## tetragonal intermetallic BaPd2Bi2 [P4/mmm]
PBEsol results
density: 9.554 g/cm3
avg. NN distance r_NN: 2.947 Å
a-axis lattice constant: 4.591 Å
c: 6.334 Å
mean distance d_avg of the 6 nearest atoms from the Bi site: 2.908 Å

## orthorhombic intermetallic VNiAg [Imm2]
PET-OMat-S (machine-learned potential) results
bulk modulus B: 147 GPa

## MnSe [R-3m], +1% biaxial strain in the (0001) plane
HSE06 results
largest local spin magnetic moment μ_spin: 4.466 μB

## GeSb2SeTe3, freestanding sheet
PBEsol results
a-axis lattice constant: 4.137 Å
unit cell dimension b: 7.166 Å
avg. NN distance r_NN: 2.884 Å
thickness excluding van der Waals radii: 10.83 Å
shortest Sb–neighbor distance in the first coordination shell: 2.759 Å
distance from Sb to its farthest first-shell neighbor: 3.120 Å

## tetragonal hafnium zirconium oxide HfZrO4 [P-4m2], biaxially strained by +4.5% in the (001) plane
GW (G0W0@PBE) results
calculated band-gap energy: 4.86 eV

## cubic TiO2 [Fm-3m]
PBE results
density: 4.713 g/cm3
avg. NN distance r_NN: 2.091 Å
a-axis lattice constant: 4.828 Å
mean distance d_avg of the 8 nearest atoms from the Ti site: 2.091 Å
measured: TiO2 (phase not stated): density 4.28 g/cm³ (300 K)

## SnGeSi2O8 [P3], at 4 GPa
r²SCAN results
remark: doubtful
hole effective mass m_h* harmonically averaged over directions: 1.531 m_0

## W3MoO12 [P4], +2% uniaxial strain along [001]
PBE results
volume per atom: 14.0 Å^3/atom